Computed values

Formula & Space group & System & Functional & Remark & Vacancy trapping energy of interstitial carbon neglecting zero-point energy (positive when trapping is favorable) [eV] & C–vacancy binding energy (relative to interstitial C, positive for attraction, with r2SCAN ZPE correction) [eV] \\
\hline
Al1 Mo3 & No. 223 & C bound to the Mo vacancy, C with 4 Mo and 2 Al neighbors & r²SCAN+rVV10 on rescaled r²SCAN geometries & not checked against measurements & 1.87 & 1.91 \\
Ta4N5 & I4/m & C trapped at a vacancy of N, the lowest of the inequivalent N sites, C next to 5 Ta & RPBE on rescaled r²SCAN geometries & not checked against measurements & 4.45 & 4.47 \\
VSi2 & P6222 & C trapped at a vacancy of Si, C next to 5 Si and 5 V & r²SCAN+rVV10 on rescaled r²SCAN geometries & not checked against measurements & 1.84 & 1.90 \\